compound & space group & method & result \\
\hline
trigonal O6SnTi2 & #162 & r2SCAN, of the electrons alone, at long wavelengths & birefringence 0.272; refractive index 2.378 \\
trigonal AuPt2 & #164 & r2SCAN & theoretical band gap 0.00 eV \\